| Crystal | Symmetry | Functional | CIELAB lightness L* | a* | CIELAB yellow-blue coordinate b* | C* (CIELAB color) |
|---|---|---|---|---|---|---|
| orthorhombic BaMgSn2 | Pnma, orthorhombic | r2SCAN | 78 | -2 | -2 | 3 |